First-principles data

Hf₂CN₄ (10-11) [P-3m1]
functional: r2SCAN+rVV10
E_vac − E_VBM: 5.75 eV

CdNi₃B₂ [P6₂22]
functional: DFT-r2SCAN
volumetric mass density: 8.46 g/cc
cohesive energy Ec: 4.77 eV/atom
density of states at the Fermi level: 0.236 per eV per atom

distorted rutile MoO₂
functional: DFT-HSE06
computed minimum vertical gap between the valence and conduction bands: 1.06 eV

InSbSe3 [R-3]
functional: r2SCAN+rVV10
average volume per atom: 27.2 Å^3/atom

GaCo₄Ti₃ (01-18) [R-3m]
functional: DFT-r2SCAN
E_surf: 2.37 J/m2

Ti13Se10S16 [P-3m1]
functional: r2SCAN+rVV10
modulus of rigidity (G): 27 GPa
Young modulus: 67 GPa

ordered Ga₀.₅Al₀.₅N [P3m1]
functional: an optimally tuned hybrid (PBE-based, with a spin-orbit correction)
computed optimally tuned hybrid-functional separation between the lowest direct gap and the fundamental gap: 0.00 eV

ordered MoSe₀.₅S₁.₅ (001) [Pnma]
functional: DFT-r2SCAN
E_surf: 0.04 J/m2

Cr8Se13 [P3], (0001) surface
functional: RPBE
RPBE ΔE_ads(*H): 0.06 eV
RPBE-calculated adsorption energy E_ads for OH: -0.95 eV
DFT-RPBE adsorption energy of atomic hydrogen minus that of OH: 1.01 eV

β-AgI [P63mc]
functional: r2SCAN+rVV10
heat of formation: -0.24 eV/atom
measured: formation enthalpy -14.9 kcal/mol (hexagonal)

ordered Mg₀.₁₂₅Zn₀.₈₇₅O [P3m1]
functional: DFT-HSE06
average volume per atom: 11.9 Å^3/atom

Y3HfSn8 [P-1]
functional: DFT-r2SCAN
heat of formation: -0.53 eV/atom

Ta₂Pb₂Sr₇N₆ [C2/c]
functional: r2SCAN+rVV10
average volume per atom: 25.4 Å^3/atom

MgRhSn2 [Pnma], (001) surface
functional: DFT-r2SCAN
WF: 3.97 eV

LaY(BO3)2 [Pmc21]
functional: DFT-HSE06
computed energy band gap: 6.15 eV

half-Heusler NiScSb [F-43m], interstitial H (Hᵢ)
functional: r2SCAN+rVV10
H binding energy (one added atom): -1.14 eV
V(host + one H atom) − V(host): 3.7 Å3
M_tot(host cell + one H atom) − M_tot(host cell): 0.00 μ_B

Sc₂BiSbO₈ [P2]
functional: an optimally tuned hybrid (PBE-based)
tuned short-range Hartree–Fock exchange fraction: 25.8 %
Wannier spread Ω of the orbital used for tuning: 1.00 Å²

BiMg₂O₆As [Pnma]
functional: DFT-r2SCAN
average volume per atom: 13.0 Å^3/atom

BeHgF₄ [I4₁/a]
functional: DFT-r2SCAN
K0: 105 GPa

WBe₃N₄ [P-43m]
functional: DFT-HSE06
valence-band Nv*K* at the HSE06 level: 2.8
smallest principal hole effective mass (HSE06): 0.91 m_0
maximum effective mass of holes over all directions with the HSE06 hybrid functional: 0.91 m_0
minimum same-k energy spacing between the topmost valence band and the next near the valence band maximum in HSE06: 0.18 eV
assured hole Fermi surface complexity factor (HSE06): 2.8
assured m*_DOS,h (HSE06): 1.79 m_0

Ru₇TaTi₆ (11-20) [R-3]
functional: DFT-r2SCAN
WF: 3.87 eV

WSc₆N₈ [Fm-3m]
functional: DFT-r2SCAN
heat of formation: -1.80 eV/atom

Mg₂SI₂ [P-3c1]
functional: r2SCAN+rVV10
heat of formation: -1.34 eV/atom

LiPtZn2 [Fm-3m], (331) surface
functional: r2SCAN+rVV10
WF: 3.98 eV